Computed values

| Crystal | Symmetry | Theory | Remark | Formation enthalpy [eV per atom] | experiment |
|---|---|---|---|---|---|
| TaNi2Cu | I-4m2 | GGA-PBEsol | - | -0.17 | - |
| Mg4La | I4/m | HSE | doubtful: it includes the strain energy of another functional's geometry | -0.09 | - |
| TiO2 | C2/m | MS0 | - | -3.28 | TiO2 (phase not stated): formation enthalpy -224.6 kcal/mol, or -3.247 eV/atom |
| TiPd2Cd | P4/mmm | HSE | doubtful: it includes the strain energy of another functional's geometry | -0.65 | - |
| PbO2 | Pnma | r²SCAN | - | -0.90 | PbO2 (P42/mnm): formation enthalpy -276.65 kJ/mol (298 K) |
| MgAl2TiO6 | R-3 | HSE | doubtful: it includes the strain energy of another functional's geometry | -3.04 | - |
| La2Pt | I4/mcm | r²SCAN+rVV10 | - | -0.78 | - |
| InGaAl2P3As | Cm | BEEF-vdW | - | -0.45 | - |